Calculated properties

rev-vdW-DF2 gives CH3CCHC_ads on nickel (111) a nearest surface Ni distance from adsorbate C of 1.82 Å, a length of the longest C-C bond within the adsorbed species of 1.51 Å and a C–H bond length in the adsorbate of 1.10 Å.